First-principles data

| crystal | space group | system | theory | result |
|---|---|---|---|---|
| NbSe<sub>2</sub> | P6<sub>3</sub>/mmc, no. 194 | In<sub>Nb</sub> defect (site 2 of 2), 1/12 substitution | HSE06+D3(BJ) | D(E) averaged from about 0.4 eV below to about 0.4 eV above E<sub>F</sub> 0.488 states/eV per atom |
| PdPt<sub>2</sub>Ge | Fmmm, no. 69 | - | GGA-PBEsol | D(E) averaged from about 0.4 eV below to about 0.4 eV above E<sub>F</sub> 0.344 states/eV per atom |
| MgRhNiIn | F-43m | (110) surface, 4.4 Å film | r²SCAN | vacuum work function 3.96 eV |
| Sn<sub>3</sub>Ge<sub>8</sub>Si | Cm, no. 8 | As<sub>Ge</sub> defect (site 8 of 8), 1/24 substitution | HSE06 | calculated ε(lowest unoccupied) − ε(highest occupied) 0.000 eV |